Simulation summary

r2SCAN+rVV10 predicts that a gain peak (mostly the antisymmetric C-H stretch of CH3 bonded to N; the higher in wavenumber of 2 such) in the infrared difference spectrum (after less before, reacting groups only, field normal to the surface, 20 cm-1 line width) of the step SiMe3(NMe2) → SiMe3* + NMe2* on pristine InP(110) (1.5 nm² supercell) (remark: the product may have lower forms) has a harmonic wavenumber of 3039 cm-1.
PBEsol on r2SCAN geometries gives solute Y atoms in NTi [Fm$\bar{3}$m, #225] (element-rich limits at μ$_i$ = μ$_i$(pure element) or where a vacancy formation energy reaches zero, other compounds neglected) (remark: the same calculation in r2SCAN missed its lab check) an equilibrium activation energy of diffusion by Ti vacancies, from its most stable site (Ti-rich) of 6.23 eV and an equilibrium activation energy of diffusion by Ti vacancies, from its most stable site (N-rich) of 3.69 eV.
rev-vdW-DF2 gives an ordered monolayer of the alkene C13H24 (Ge-H* + R-CH=CH2 → Ge-CH2CH2R*, R = undec-10-enyl) on H-terminated Ge(100)-(2×1) (one H per dimer atom) (3.13 × 10¹⁴ molecules/cm², 1 per cell) (remark: this kind of calculation missed its lab check) a monolayer thickness (from the uncoated surface's top atom to the molecules', not counting H) of 9.6 Å.
r2SCAN gives a CuYP$_2$S$_6$ monolayer isostructural with monolayer CuInP$_2$S$_6$ (zero-polarization structure, full cell relaxation) (remark: not checked against measurements) an energy relative to the polar form of 219.45 meV per 10-atom cell.
r2SCAN predicts that Sn interstitial in a-SiBCN with 8% H (in charge state 0, mean value across supercells) (remark: the glass is a bond-switching model; the guest binds to a flaw of the glass in some cells) has a Bader charge of Sn (at the start of migration) of 1.14 e, a net spin moment (at the start of migration) of 0.0 μB, a distance from Sn to its nearest atom (at the start of migration) of 2.20 Å and a strain energy of the glass (at the start of migration) of 2.20 eV.
PBE0-D3(BJ) on r2SCAN+rVV10 geometries predicts that one Ne atom in ZnSnO$_3$ in non-crystalline form (at one cell's bottleneck, in a ring of 2 Sn, 4 Zn and 6 O atoms, centred 1.44 Å from the nearest atom of the undisturbed glass, closest contact Ne to O 2.18 Å) (remark: not checked against measurements; a learned potential made the glass; bonds of the glass change; the energy may include a settling of the glass) has a barrier to diffusion (highest point of the easiest path through the glass, relative to the lowest site) of 2.32 eV.
LDA predicts that the polar Pca2₁ phase of Hf$_{0.25}$Zr$_{0.75}$O$_2$ with 12.5 cat.% La and compensating vacancies on 3.12% of O sites (fully relaxed, single Zr$_{21}$Hf$_7$La$_4$O$_{62}$ SQS) (remark: not checked against measurements; the polar phase is strongly distorted) has a Hill bulk modulus of 213 GPa and a Hill shear modulus of 85 GPa.
B3LYP-D4/C-PCM predicts that the second intermediate in the aqueous cleavage of the Si-N bond of Si(NH2)3-N(SiH3)2 (a cluster model of silicon nitride) by HF2⁻ with NH4⁺ (3 further explicit waters, etchant at 1 mol/L, its parts already together, associative path; at this point: adduct) has an angle between the new bond and the bond to the leaving group of 111 degrees.
r2SCAN predicts that an ordered alloy with Fe substituting for 1 of 16 Mo atoms in Mo [Im$\bar{3}$m, #229] (uncharged Mo$_{15}$Fe ordered cell, symmetry Pm-3m, pulled along [100] under uniaxial stress) has a strain energy (at 12.5% tensile strain) of 203.2 meV/atom, a strain energy (at 13.8% tensile strain) of 234.3 meV/atom and a strain energy (at 15% tensile strain) of 264.2 meV/atom.
rev-vdW-DF2 predicts that antiparallel 2L MgBr$_2$ at the AbC AcB → AbC BaC sliding midpoint (bottom-up stacking notation, uppercase anions) (remark: not checked against measurements; sensitive to the choice of valence shells) has an energy relative to AbC AcB stacking of 10.75 meV per unit cell and an interlayer spacing between the facing atomic planes of 3.367 Å.
RPBE gives Sc diffusion along the (10-12)[1-210] symmetric tilt grain boundary in hcp Ru (remark: the same calculation in r2SCAN missed its lab check) an energy of the substitutional Sc above the most stable state of Sc there of 0.00 eV and an energy of the pair of substitutional Sc and a vacancy on Ru sites above the most stable state of Sc there of 1.13 eV.
HSE06 on r2SCAN geometries predicts that a Zn atom (bonded to 3 O; to 4 O without the defect; 1.82 Å from the defect) at an O vacancy with one H 2.4 Å away (charge -1; as H on metal; the missing O was bonded to 1 In and 3 Zn; the metals nearest to the vacant site are In at 1.7 Å, Zn at 1.8 Å, Zn at 2.0 Å, Zn at 2.3 Å and In at 3.3 Å) in amorphous In-Zn oxide (In:Zn = 1:3) (remark: such values missed their lab check; a learned potential made the glass; it may ionize in a larger cell; metals trap two of the electrons, and in HSE06 such forms are almost never as stable as charge +1) has a quadrupole coupling C_Q of ⁶⁷Zn of 14.7 MHz.
HSE06 gives a substitutional C impurity at the O site in cassiterite (O$_2$Sn) (net spin moment: 0 μB for charge +4, 1 μB for charge +3, metastable defect configuration for charge +3) (remark: it has rearranged away from the named sites; one charge is never the lowest (negative U); the same atoms are lower as another defect; an unsure charge correction; from an extrapolated curve; such barriers missed their lab check, and real ones can be far lower) a classical capture barrier from the configuration-coordinate curves (electron capture at charge +4) of 0.02 eV, a Marcus capture barrier (electron capture at charge +4) of 0.03 eV and a Marcus capture barrier (hole capture at charge +3) of 0.68 eV.
TASK on r2SCAN geometries predicts that Zr-substituted GaAs (F-43m, 1.56% Zr occupancy on the Ga site, 3.4×10²⁰ cm⁻³) (without spin-orbit coupling, periodic arrangement of neutral dopant atoms, undoped bulk r2SCAN cell dimensions) (remark: not checked against measurements) has a calculated mean energy of the majority-spin impurity band in the gap (above the valence band edge) of 1.37 eV, a calculated bottom of the majority-spin impurity band in the gap (above the valence band edge) of 1.27 eV, a calculated top of the majority-spin impurity band in the gap (above the valence band edge) of 1.45 eV, a filling of the majority-spin impurity band in the gap of 50 %, a share on Zr of the majority-spin impurity band in the gap of 70 % and a share on Zr's neighbors of the majority-spin impurity band in the gap of 4 %.
transition-state theory with Eckart tunneling on PBE0-D3(BJ)//ωB97X-D3(BJ) gives the gas-phase silylation VOCl3 + Si2Cl6 → VO(SiCl3)Cl2 + SiCl4 (remark: not checked against measurements) a log10 of the rate constant in cm³ molecule⁻¹ s⁻¹ (100 °C, high-pressure limit) of -46.7, a log10 of the rate constant in cm³ molecule⁻¹ s⁻¹ (200 °C, high-pressure limit) of -40.1, a log10 of the rate constant in cm³ molecule⁻¹ s⁻¹ (300 °C, high-pressure limit) of -35.8 and a log10 of the rate constant in cm³ molecule⁻¹ s⁻¹ (400 °C, high-pressure limit) of -32.8.
rev-vdW-DF2 predicts that adsorbed Ru(CO)$_5$ on the Al-terminated (100) surface of RuAl at a preadsorbed Al coverage of 14.9 atoms nm⁻² (1.61 nm² surface supercell) (remark: an adsorbed state may be short-lived; the layer is metastable) has a shortest bond from adsorbate Ru to surface Al of 2.51 Å, a shortest bond from adsorbate C to surface Al of 2.04 Å, a shortest bond from adsorbate O to surface Al of 1.83 Å, a longest Ru-C bond length within the adsorbate of 2.30 Å and a longest C-O bond length within the adsorbate of 1.50 Å.